DFT results

With v2-sregTM, we obtain for a MgScPd4Sn2(11-20) slab (R-3m) (11.4 Å slab) a work function of 4.2 eV.
Calculations on a LaPtAlSi2(100) slab (I4mm) (8.7 Å slab) with r2SCAN+SOC yield a work function of 4.0 eV.
With PBEsol, we obtain for an AgTeI(110) slab (C2/m) (11.7 Å slab) (remark: doubtful) a work function of 5.3 eV.
With r²SCAN, we obtain for a Fe2Co3(0001) slab (R-3m) (8.1 Å slab) a work function of 4.2 eV.
Calculations on a MnFe2Co3(010) slab (Cmmm) (6.0 Å slab) with HSE06 yield a work function of 4.4 eV.
With HSE06, we obtain for an YVN2(11-20) slab (P63/mmc) (7.7 Å slab) (remark: doubtful) a work function of 2.8 eV.
Calculations on an Y2NiN2(110) slab (I4/mmm) (9.7 Å slab) with EV93 yield a work function of 2.3 eV.
With PBEsol, we obtain for the (11-20) surface of MnFe4Co (P3m1) (6.1 Å film) (remark: doubtful) a work function of 4.2 eV.
Calculations on a SrAs(11-20) slab (P-6m2) (9.6 Å slab) with optB88-vdW yield a work function of 2.7 eV.
With PBEsol, we obtain for a thin (001)-oriented layer of ZrMnGe (ca. 14 Å thick, in the ordered crystal's own setting, outermost Zr sites occupied by Ta) a work function of 3.8 eV.
Calculations on the (001) surface of Cr4Ni (Fmmm) (9.9 Å film) with PBEsol yield a work function of 5.0 eV.
Calculations on a Sc2SbSe(11-20) slab (P-6m2) (5.9 Å slab) with mBEEF yield a work function of 4.0 eV.
With HSE06, we obtain for a PdIn(100) slab (C2/m) (12.2 Å slab) a work function of 4.2 eV.
With HSE06, we obtain for a thin (100)-oriented layer of Y3Sc7 (~8 Å thick ({110} of the parent cubic lattice), outermost Sc replaced by Hf) a work function of 3.2 eV.
With HSE06, we obtain for a (010) film of InSn5 (about 14 Å thick ({110} on the underlying tetragonal axes), with Pb for the outermost Sn) a work function of 3.6 eV.
With r2SCAN+SOC, we obtain for the (110) surface of ScAu (Pm-3m) (9.5 Å film) a work function of 3.7 eV.
With HSE06, we obtain for a VW3N4(100) slab (Imm2) (4.2 Å slab) a work function of 4.2 eV.
Calculations on a SrRh2Ga2(100) slab (I4/mmm) (4.3 Å slab) with r²SCAN yield a work function of 3.8 eV.
With LDA, we obtain for a V3C(010) slab (Pnma) (9.8 Å slab) a work function of 4.2 eV.
With HSE06, we obtain for a CaAuAs(11-20) slab (P-6m2) (6.5 Å slab) (remark: doubtful) a work function of 3.8 eV.
With r²SCAN, we obtain for the (100) surface of WPtAu (P4/nmm) (4.2 Å film) a work function of 4.8 eV.
With PBEsol, we obtain for a TaTcIrAl(110) slab (F-43m) (13.1 Å slab) a work function of 4.7 eV.
Calculations on an InGa4Bi(11-20) slab (P6/mmm) (9.5 Å slab) with HSE06 yield a work function of 4.0 eV.
With r²SCAN, we obtain for an Y4CTe2(110) slab (C2/m) (10.9 Å slab) a work function of 2.5 eV.
With LDA, we obtain for the (100) surface of Hf6CN5 (C2/m) (20.3 Å film) a work function of 2.6 eV.
Calculations on a Zr5FePt2(100) slab (Pbam) (7.2 Å slab) with r²SCAN yield a work function of 3.1 eV.
With PBEsol, we obtain for a thin (110)-oriented layer of Ti3Te4 (approximately 7 Å thick) a work function of 4.4 eV.
Calculations on a Li2IrSi3(10-10) slab (P63/mmc) (12.9 Å slab) with r2SCAN+SOC yield a work function of 3.8 eV.
With r2SCAN+D3(BJ), we obtain for a 2D sheet of ordered ZrSe0.5Te1.5 (P-3m1) (1-layer slab) a work function of 5.0 eV.
Calculations on a Sc4Te4Se(110) slab (C2/m) (11.3 Å slab) with HSE06 yield a work function of 3.7 eV.
With LDA, we obtain for a thin (010)-oriented layer of Ru2PtGa3 (~13 Å thick ({110} of the parent cubic lattice), outermost Ru replaced by Cu) a work function of 5.0 eV.
Calculations on the (10-10) surface of SrPt3Si2 (P63/mmc) (7.2 Å film) with PBEsol yield a work function of 4.4 eV.